First-principles data

According to sX-LDA, the (0001) surface of Mg3La (space group P63/mmc) (10.5 Å film) (remark: doubtful: it includes the strain energy of another functional's geometry) has a γ_surf of 0.82 J m⁻².
According to DFT (r2SCAN), Ga on the Si site (Ga(Si)) in SiC2N4 (space group Pn-3m, #224) (on 1 of 8 sublattice sites) has an a of 6.688 Å, a doped-site bond distance d_avg, averaged over the 4 nearest neighbours of 1.853 Å and a change in average atomic volume of 2.109 %.
At the r²SCAN+rVV10 level, C7NH3Se (space group P1, #1) (remark: doubtful: it includes the strain energy of another functional's geometry) shows a formation energy from the elements of 0.08 eV per atom.
At the DFT (r2SCAN) level, a (100)-oriented surface of potassium silver trifluoride (KAgF3) (space group Pnma, #62) (9.2 Å slab) shows a γ_surf of 0.30 J m⁻².
At the rMS-RPBEl level, Ni on the Pt site (Ni(Pt)) in PtPd3Al3Si (space group R3, #146) (on 1 of 4 sublattice sites) (remark: doubtful: it includes the strain energy of another functional's geometry) shows a ΔE_sub of 0.91 eV.
At the HSE12s level, Rh2NiIn3 (space group P-3m1, #164) shows a density of states within about 0.4 eV of the Fermi energy of 0.392 states/eV per atom.
At the DFT-PBEsol level, Se substituting for Te (4-fold site) in Tl2Te3 (space group C2/m) (1 in 18) (remark: doubtful) shows a ΔE_sub of 0.10 eV.
According to DFT-PBEsol, Ni substituting for Zn in CaZnSi (space group P63/mmc) (1 in 8) has a density of states within about 0.4 eV of the Fermi energy of 0.376 states/eV per atom.
At the DFT (r2SCAN) level, the (100) surface of CaNi2In2 (space group I4/mmm) (8.6 Å film) shows a WF of 3.97 eV.
At the DFT-PBEsol level, a NbCrTe5(010) slab (space group P2_1/m, #11) (9.3 Å slab) shows a magnetization M of 0.38 μB per atom.
At the hybrid DFT (HSE06) level, a (100)-oriented surface of titanium orthosilicate (TiSiO4) (space group P-42_1m, #113) (4.4 Å slab) shows an E_vac − E_CBM of 4.16 eV.
According to DFT-PBEsol, neutral interstitial C (C(i)) in Fe3ZnAl4 (space group P4/mmm, #123) (32-atom supercell) has a density of states within about 0.4 eV of the Fermi energy of 0.542 states/eV per atom, a net spin magnetic moment per cell of 0.000 μ_B and a largest single-site spin moment (m_max) of 0.000 μ_B.
According to DFT-PBEsol, ordered Hf2TiSi1.5Ge0.5 (space group Cm, #8) has a volume per atom of 17.2 Å³ per atom.
At the BEEF-vdW level, Ca2MgZn4Al3 (space group P-4m2, #115) shows a density of states within about 0.4 eV of the Fermi energy of 0.432 states/eV per atom.
At the DFT (r2SCAN) level, the neutral C self-interstitial (C(i)) in Ta7WC4 (space group Pm, #6) (24-atom supercell) shows a largest displacement of a host atom of 0.124 Å.
According to rMGGAC, vanadium on the P site (site 1 of 5) in beryllium diphosphide (BeP2) (space group C2/c, #15) (on 1 of 16 sublattice sites) has a net spin magnetic moment per cell of 4 μ_B and a largest single-site spin moment (m_max) of 2.806 μ_B.
At the DFT (r2SCAN) level, the (101) surface of NiCu2Zn3 (space group P4/mmm) (10.4 Å film) shows an average nearest-neighbor distance of 2.472 Å, a height difference between the highest and lowest nuclei in the film of 9.409 Å and a shortest nearest-neighbor distance of 2.417 Å.
At the DFT (r2SCAN) level, Cd on the Sb site (Cd(Sb)) (5-fold site) in Ca2Rh4InSb3 (space group C222, #21) (on 1 of 9 sublattice sites) shows an a of 6.251 Å, a length of lattice vector b of 6.229 Å, a cell length c of 10.87 Å, a doped-site bond distance d_avg, averaged over the 5 nearest neighbours of 2.700 Å and a change in average atomic volume of 0.728 %.
According to EAM (force field), Ti16Cu2Ag9 (space group Fmm2) (middle pair) has an E_int of the pair (< 0 for attraction) of -0.006 eV.
According to MACE-MPA-0 (machine-learned potential), Ba2C2Cl (space group C2/c, #15) has a volume per atom of 26.5 Å³ per atom.
According to DFT-PBEsol, a CaMg5Y4(101) slab (space group P4/mmm, #123) (11.1 Å slab) has a density of states within about 0.2 eV of the Fermi energy of 1.226 states/eV per atom.
At the hybrid DFT (HSE06) level, a Pt2Ni5(100) slab (space group C2/m, #12) (11.9 Å slab) shows a magnetization M of 0.77 μB per atom.
According to mTASK, ordered Ga0.2Al0.8N (space group I4/m, #87) has a calculated width of the largest electronic gap close to E_F of 5.195 eV and a calculated HOMO-LUMO energy gap ΔE_HL of 5.195 eV.
According to DFT-PBEsol, Ti5CrN6 (space group C2/m, #12) (remark: not the ground state) has a softest optical mode frequency at q = 0 (negative if unstable) of 155.9 cm⁻¹.